Computed values

| compound | system | functional | remark | Al 2p3/2 binding energy (referenced to the vacuum level of the adsorbate-free surface, calibrated to one measured line) [eV] |
|---|---|---|---|---|
| bare α-Al2O3(0001) | surface Al atom (bonded to 3 O, and to F of the adsorbate; 0.2 Å above the adsorbate-free surface's top heavy atom) beside intact adsorbed CHF3, coverage 0.73 per nm² | HSE06 ΔSCF on r2SCAN+rVV10 geometries | its lab check passed, but had no case like this; its calibration, in a metal, may not carry over | 79.00 |